Calculated properties

Formula, Space group, System, Theory, Remark, Result
α-Al2O3, R-3c, "C on Al's site next to a vacancy of O, charge +3, atom: Al with 5 O at 1.75 to 1.97 Å, 2.1 Å from the defect", PBEsol ΔSCF on r²SCAN geometries, "such values missed their lab check, which had only other elements", core-level Al 2p binding-energy shift (relative to the perfect crystal) 1.60 eV
aluminum nitride, -, "nitrogen-on-aluminum antisite (N_Al), charge 0, atom: Al with 4 N at 1.80 to 1.91 Å, 4.0 Å from the defect", r²SCAN ΔSCF, "such values missed their lab check, which had only other elements", core-level Al 2p binding-energy shift (relative to the perfect crystal) -0.70 eV; initial-state part of the Al 2p shift (relative to the perfect crystal) -0.69 eV; final-state (screening) part of the Al 2p shift (relative to the perfect crystal) -0.01 eV